gaseous TaF2Cl2, name: dichlorodifluorotantalum
functional: ωB97M-V//ωB97X-D3(BJ)
Ta 5d character of the excess-electron orbital in the relaxed anion: 68 %
Ta 6s character of the excess-electron orbital in the relaxed anion: 30 %
excess-electron orbital RMS radius (optimised anion): 1.6 Å

gaseous TaCl4(OH), name: tetrachloro(hydroxo)tantalum
functional: ωB97M-V//ωB97X-D3(BJ)
Ta 5d character of the excess-electron orbital in the relaxed anion: 68 %
Cl 3p character of the excess-electron orbital in the relaxed anion: 24 %
proportion of the additional electron's orbital in the relaxed negative ion not described by the free atoms' occupied shells: 8 %
excess-electron orbital RMS radius (optimised anion): 1.7 Å

gaseous Ta(NEt2)3, name: tris(diethylamido)tantalum
functional: ωB97M-V//ωB97X-D3(BJ)
remark: more diffuse functions might bind the anion more; the ion is at best metastable
Ta 5d character of the excess-electron orbital in the relaxed anion: 86 %
Ta 6s character of the excess-electron orbital in the relaxed anion: 6 %
excess-electron orbital RMS radius (optimised anion): 1.6 Å

gaseous TaH3, name: tantalum trihydride
functional: ωB97M-V//ωB97X-D3(BJ)
Ta 5d character of the excess-electron orbital in the relaxed anion: 99 %
excess-electron orbital RMS radius (optimised anion): 1.4 Å

gaseous Ta(tBu)Cl4, name: (tert-butyl)tetrachlorotantalum
functional: ωB97M-V//ωB97X-D3(BJ)
Ta 5d character of the excess-electron orbital in the relaxed anion: 73 %
Cl 3p character of the excess-electron orbital in the relaxed anion: 19 %
proportion of the additional electron's orbital in the relaxed negative ion not described by the free atoms' occupied shells: 6 %
excess-electron orbital RMS radius (optimised anion): 1.7 Å

gaseous TaOBr2, name: dibromooxotantalum
functional: ωB97M-V//ωB97X-D3(BJ)
Ta 5d character of the excess-electron orbital in the relaxed anion: 64 %
Ta 6s character of the excess-electron orbital in the relaxed anion: 33 %
excess-electron orbital RMS radius (optimised anion): 1.7 Å

gaseous TaCl3(NH2), name: amidotrichlorotantalum
functional: ωB97M-V//ωB97X-D3(BJ)
remark: spin-contaminated
Ta 5d character of the excess-electron orbital in the relaxed anion: 72 %
Ta 6s character of the excess-electron orbital in the relaxed anion: 24 %
excess-electron orbital RMS radius (optimised anion): 1.6 Å

gaseous TaEtCl3, name: trichloro(ethyl)tantalum
functional: ωB97M-V//ωB97X-D3(BJ)
remark: a ground state's spin is unsure
Ta 5d character of the excess-electron orbital in the relaxed anion: 76 %
Cl 3p character of the excess-electron orbital in the relaxed anion: 15 %
proportion of the additional electron's orbital in the relaxed negative ion not described by the free atoms' occupied shells: 6 %
excess-electron orbital RMS radius (optimised anion): 1.7 Å

gaseous TaCl2(OMe), name: dichloro(methoxo)tantalum
functional: ωB97M-V//ωB97X-D3(BJ)
Ta 5d character of the excess-electron orbital in the relaxed anion: 50 %
Ta 6s character of the excess-electron orbital in the relaxed anion: 43 %
proportion of the additional electron's orbital in the relaxed negative ion not described by the free atoms' occupied shells: 5 %
excess-electron orbital RMS radius (optimised anion): 2.0 Å

gaseous Ta(CF3)Cl4, name: tetrachloro(trifluoromethyl)tantalum
functional: ωB97M-V//ωB97X-D3(BJ)
Ta 5d character of the excess-electron orbital in the relaxed anion: 71 %
Cl 3p character of the excess-electron orbital in the relaxed anion: 21 %
proportion of the additional electron's orbital in the relaxed negative ion not described by the free atoms' occupied shells: 6 %
excess-electron orbital RMS radius (optimised anion): 1.6 Å

gaseous TaI5, name: tantalum pentaiodide
functional: ωB97M-V//ωB97X-D3(BJ)
Ta 5d character of the excess-electron orbital in the relaxed anion: 69 %
I 5p character of the excess-electron orbital in the relaxed anion: 27 %
proportion of the additional electron's orbital in the relaxed negative ion not described by the free atoms' occupied shells: 4 %
excess-electron orbital RMS radius (optimised anion): 1.9 Å

gaseous TaBr5, name: tantalum pentabromide
functional: ωB97M-V//ωB97X-D3(BJ)
Ta 5d character of the excess-electron orbital in the relaxed anion: 68 %
Br 4p character of the excess-electron orbital in the relaxed anion: 26 %
proportion of the additional electron's orbital in the relaxed negative ion not described by the free atoms' occupied shells: 6 %
excess-electron orbital RMS radius (optimised anion): 1.8 Å

gaseous TaCl4(O2CH), name: tetrachloro(formato)tantalum
functional: ωB97M-V//ωB97X-D3(BJ)
Ta 5d character of the excess-electron orbital in the relaxed anion: 69 %
Cl 3p character of the excess-electron orbital in the relaxed anion: 20 %
C 2p character of the excess-electron orbital in the relaxed anion: 5 %
proportion of the additional electron's orbital in the relaxed negative ion not described by the free atoms' occupied shells: 6 %
excess-electron orbital RMS radius (optimised anion): 1.7 Å

gaseous TaClBr3, name: tribromochlorotantalum
functional: ωB97M-V//ωB97X-D3(BJ)
Ta 5d character of the excess-electron orbital in the relaxed anion: 70 %
Br 4p character of the excess-electron orbital in the relaxed anion: 18 %
Cl 3p character of the excess-electron orbital in the relaxed anion: 5 %
proportion of the additional electron's orbital in the relaxed negative ion not described by the free atoms' occupied shells: 6 %
excess-electron orbital RMS radius (optimised anion): 1.8 Å

gaseous Ta(NtBu)Br2, name: dibromo(tert-butylimido)tantalum
functional: ωB97M-V//ωB97X-D3(BJ)
remark: a ground state's spin is unsure; spin-contaminated
Ta 5d character of the excess-electron orbital in the relaxed anion: 65 %
Ta 6s character of the excess-electron orbital in the relaxed anion: 31 %
excess-electron orbital RMS radius (optimised anion): 1.8 Å

gaseous TaCl3(OtBu), name: (tert-butoxo)trichlorotantalum
functional: ωB97M-V//ωB97X-D3(BJ)
remark: spin-contaminated
Ta 5d character of the excess-electron orbital in the relaxed anion: 71 %
Ta 6s character of the excess-electron orbital in the relaxed anion: 26 %
excess-electron orbital RMS radius (optimised anion): 1.6 Å

gaseous TaCl4, name: tantalum tetrachloride
functional: ωB97M-V//ωB97X-D3(BJ)
remark: a ground state's spin is unsure
Ta 5d character of the excess-electron orbital in the relaxed anion: 70 %
Cl 3p character of the excess-electron orbital in the relaxed anion: 22 %
proportion of the additional electron's orbital in the relaxed negative ion not described by the free atoms' occupied shells: 7 %
excess-electron orbital RMS radius (optimised anion): 1.7 Å

gaseous TaF5(PMe3), name: pentafluoro(trimethylphosphine)tantalum
functional: ωB97M-V//ωB97X-D3(BJ)
Ta 5d character of the excess-electron orbital in the relaxed anion: 66 %
F 2p character of the excess-electron orbital in the relaxed anion: 17 %
proportion of the additional electron's orbital in the relaxed negative ion not described by the free atoms' occupied shells: 9 %
excess-electron orbital RMS radius (optimised anion): 1.6 Å

gaseous TaCl4(OtBu), name: (tert-butoxo)tetrachlorotantalum
functional: ωB97M-V//ωB97X-D3(BJ)
Ta 5d character of the excess-electron orbital in the relaxed anion: 69 %
Cl 3p character of the excess-electron orbital in the relaxed anion: 24 %
proportion of the additional electron's orbital in the relaxed negative ion not described by the free atoms' occupied shells: 7 %
excess-electron orbital RMS radius (optimised anion): 1.7 Å